Calculations on CuInSTe (space group I2$_{1}$2$_{1}$2$_{1}$) with PET-OMat-S (machine-learned potential) yield a VRH shear modulus G of 19.66 GPa and a Young's modulus (Voigt–Reuss–Hill average) of 52.31 GPa.

With HSE06, we obtain for In$_{3}$AlN$_{4}$ (space group R3m) a calculated direct gap E$_{g}$,dir of 1.109 eV.